Computed values

compound, system, functional, remark, mean Y ECoN, mean distance from Y to its bonded neighbours [angstrom], average Bader charge of Y [e], min. Y–Y pair distance [angstrom], shortest Y–vacancy distance d(Y–V_O) [angstrom], bond-vector change averaged over bonds far from the dopants [angstrom]
vacuum-separated HfO₂ (001) slab containing 6 cation planes and constructed from the antipolar orthorhombic structure (space group Pbca), "indexed with a = 10.0 Å, b = 5.2 Å, c = 5.0 Å, no adsorbates, Y-doped in the first cation layer, 2 Y on Hf sites and 1 O vacancy per 52 Å² cell", r2SCAN+rVV10, not checked against measurements, 4.8, 2.194, 2.16, 3.36, 2.14, 0.00